[DFT (PBEsol)] InGa2AlP4 in I-4: elastic stiffness constant C33 = 119.2 GPa, elastic stiffness constant C44 = 58.01 GPa, Poisson's ratio (Voigt–Reuss–Hill average) = 0.265, calculated Vickers hardness (empirical relation) = 6.771 GPa, speed of sound (longitudinal, polycrystalline) = 5.969 km s⁻¹, polycrystalline transverse sound velocity = 3.377 km s⁻¹
[optB86b-vdW] S₂Sb in C2/m, biaxially strained by +1% in the (001) plane: energy difference ΔE with respect to the unstrained lattice = 1.176 meV atom⁻¹, ⟨σ∥⟩ (tension positive) = 0.848 GPa
[rVV10] NbS₃SeW in P3m1: ΔEf = -0.91 eV/atom
[DFT (PBEsol)] Ba₃Li₄P₄Sr in C2/m: density = 3.770 g/cm³, average nearest-neighbour interatomic distance = 2.790 Å, unit cell dimension a = 18.44 Å, unit-cell parameter b = 4.444 Å, unit cell dimension c = 7.703 Å, lattice angle β of the conventional cell = 114.7 degrees
[SevenNet-0 (machine-learned potential)] CdMg₄S₄Se in I-4m2: ΔEf = -1.22 eV/atom
[DFT (PBEsol)] C₄Si₃Ti in Cm: theoretical smallest valence-to-conduction band gap at the same k-point = 1.498 eV
[SOGGA] BIn₂LaRh₂ in P4/mmm, at the lattice parameters of LaCo₂In₂B: theoretical band gap = 0.00 eV
[r2SCAN meta-GGA] SrRh2B2N in I4/mmm, at 5 GPa: minimum optical phonon frequency ω_min at the Γ point (imaginary modes negative) = 133.1 1/cm
[HSE06 hybrid DFT] MgSO4 in Pmn21, on the lattice of CdSO4: theoretical band gap = 6.75 eV
[HSEsol] NbO₄Sr₂ in I4/mmm, +2% uniaxial deformation along [110], cell otherwise fixed: minimum optical phonon frequency ω_min at the Γ point (imaginary modes negative) = 78.05 1/cm
[DFT (PBEsol)] F₆K₂MgZn in Fm-3m: volume = 13.0 A^3/atom
[HSE06 hybrid DFT] Co₆HfSn₃Zr₂ in Immm: volume = 15.5 A^3/atom
[PET-OMAD-S (machine-learned potential)] CN₂Ti₂V in I4/mmm: elastic stiffness constant C44 = 143.3 GPa, Poisson's ratio (Voigt–Reuss–Hill average) = 0.235, speed of sound (longitudinal, polycrystalline) = 9.517 km s⁻¹, polycrystalline transverse sound velocity = 5.601 km s⁻¹, θD from elastic constants = 883.3 K
[DFT-LDA] MgPb₂SnTe₄ in R3m, biaxially strained by +1% in the (11-20) plane: volume = 30.6 A^3/atom
[HSE06 hybrid DFT] Al₆CaPd in P4/mmm, biaxially strained by -2.4% in the (001) plane: theoretical band gap = 0.00 eV
[HSE06 hybrid DFT] Cd₃STe₄Zn₂ in Cm, biaxially strained by -1.2% in the (010) plane: longest Te bond length in the first coordination shell = 2.831 Å, lattice strain Δd/d0 of the (010) planes = 1.000 %
[HSE06 hybrid DFT] BiS₄Tl₃ in I4/mmm (remark: without LO-TO splitting): highest optical phonon frequency at Γ = 213 1/cm
[rev-vdW-DF2] AlGeNi in F-43m, +2.4% uniaxial deformation along [110], cell otherwise fixed (remark: without LO-TO splitting): highest optical phonon frequency at Γ = 259 1/cm
[HSE06 hybrid DFT] Ag₂SiSnSr in I4mm: ΔEf = -0.30 eV/atom
[r²SCAN+D4] S₃SeZn₄ in Pmm2 (remark: without LO-TO splitting): highest optical phonon frequency at Γ = 334 1/cm
[SOGGA11] cubic spinel cadmium indium oxide, +2.4% biaxial strain parallel to (111), zero out-of-plane strain: energy difference ΔE with respect to the unstrained lattice = 11.89 meV atom⁻¹, ⟨σ∥⟩ (tension positive) = 5.751 GPa
[HISS] CCsO₃ in R-3c: theoretical band gap = 0.00 eV
[SevenNet-0 (machine-learned potential)] HfTiCoNi in Amm2: bulk modulus = 146 GPa
[DFT (PBEsol)] As₂BaCa in P-6m2: volume = 30.6 A^3/atom